Task: estimate the DFT-LDA result for Li6S2Se(1 0 1) surface (space group I4/mmm, No. 139) (film 4.0 angstroms in thickness) (remark: doubtful: it includes the strain energy of another functional's geometry).
Answer: surface energy σ 0.53 J/m2